amorphous InGaZnO4, O atom (bonded to 1 In, 1 Ga and 1 Zn at 1.82 to 2.17 Å), defect-free, quenched sample 3
functional: r2SCAN with semicore states
remark: such values missed their lab check; a learned potential made the glass
oxygen-17 quadrupolar coupling C_Q: 4.55 MHz

HfO$_2$ (polar orthorhombic, No. 29) doped with In and Ta on 3.12% and 3.12% of the cation sites respectively, mechanically free, single Hf$_{30}$InTaO$_{64}$ SQS, monodomain, long axis as 1, polarization as 3, sign of P taken from the fluorite reference
functional: r2SCAN+rVV10
remark: not checked against measurements
elastic constant C$_{44}$: 98 GPa
elastic constant C$_{55}$: 97 GPa
elastic constant C$_{66}$: 139 GPa

bare W(110) slab, reaction HfCp2Cl2 → Hf(C5H5)2Cl* + Cl* (HfCp2Cl2 = dichlorobis(cyclopentadienyl)hafnium), 1.13 nm² surface unit cell
functional: RPBE//r2SCAN+rVV10
remark: not checked against measurements
E(adsorbed products) − E(separated reactants), with the surface annealed: 0.10 eV

clean Si(100)-p(2×2) surface with asymmetric dimers, surface Si atom (bonded to 3 Si, and to O of the adsorbate; 0.4 Å below the adsorbate-free surface's top heavy atom) beside intact adsorbed acetylacetone (enol), θ = 0.85 nm⁻²
functional: PBEsol ΔSCF on r2SCAN+rVV10 geometries
remark: at best metastable, as a reacted form is lower
Si 2p3/2 BE (vs. E$_{vac}$ of the adsorbate-free surface, one-point calibration to experiment): 104.97 eV
silicon 2p3/2 core-electron binding energy shift (ΔCEBE) from the same level in the substrate: 0.63 eV

clean TiN(100) versus NH$_2$/NH-terminated amorphous Si$_3$N$_4$ (4.3 and 4.3 nm⁻², respectively), initial uptake of SiH2I2 after the inhibitor aniline (100 Pa; a full layer wherever it stays), precursor pressure at the surface 10 Pa
functional: transition-state theory on r2SCAN+rVV10 (no better than guessing on published processes)
remark: this method missed its lab check on sticking probabilities; first steps on ideal surfaces, not a film's selectivity; one patch of a glass that a learned potential made; the limits are for a further step that takes 1 s or no time; the slab has a lower form; this approach missed its lab check on selectivity; uptake on TiN(100) is rough
lower-bound log₁₀ uptake-rate ratio, TiN(100)/Si$_3$N$_4$, at 250 °C: -20.2
lower-bound log₁₀ uptake-rate ratio, TiN(100)/Si$_3$N$_4$, at 400 °C: -18.1
lower-bound log₁₀ uptake-rate ratio, TiN(100)/Si$_3$N$_4$, at 550 °C: -16.8
upper estimate of the log10 relative uptake rate, TiN (100) versus Si$_3$N$_4$, at 250 °C: -11.2
upper estimate of the log10 relative uptake rate, TiN (100) versus Si$_3$N$_4$, at 400 °C: -8.2
upper estimate of the log10 relative uptake rate, TiN (100) versus Si$_3$N$_4$, at 550 °C: -6.3

In-Ga-Zn oxide (amorphous, 1:3:2 metal atomic ratio), interstitial H (charge 0; as H on metal; nearest metals In at 2.2 Å, Ga at 2.7 Å, Ga at 2.9 Å, Zn at 3.0 Å and Zn at 3.0 Å)
functional: r²SCAN
remark: not checked against measurements; a learned potential made the glass; this form is never the stable one in HSE06
second-moment width √M$_2$ of the full In, Ga and H ESR hyperfine envelope: 43.1 mT
residual In, Ga and H hyperfine-induced ESR width without the dominant nucleus (SD of the full spectrum about its centre): 22.1 mT
fractional spin participation ratio in a supercell of approximately 170 atoms: 0.021

GaAs (gallium(III) arsenide), P substitutional on Ga (P$_\text{Ga}$), charge +1, spin 1/2, about C3v symmetry, nucleus: As with 1 P at 2.42 Å and 3 Ga at 2.50 Å, 3.96 Å from the atom with the most spin
functional: HSE06
remark: rough, as it's sensitive to the k-mesh; the isotropic part lacks core polarization; in a test radical the isotropic part was over 25% off the all-electron value
smallest-magnitude principal value of the ⁷⁵As hyperfine tensor: 30.3 MHz
arsenic-75 hyperfine tensor eigenvalue with the middle absolute value: 30.4 MHz
⁷⁵As hyperfine principal component A$_{zz}$ (largest in magnitude): 113 MHz

gaseous CH2FCH2, name: 2-fluoroethyl radical
functional: CCSD(T)//ωB97X-D3(BJ)
remark: not checked against measurements
ionisation energy (vertical): 9.24 eV
first adiabatic ionization energy (cation relaxes to a rearranged structure): 7.74 eV
vertical electron affinity: 0.08 eV
adiabatic EA with the anion optimized to a complex of weakly interacting fragments: 1.89 eV
vertical electron detachment energy of the weakly bound anionic fragment complex: 3.88 eV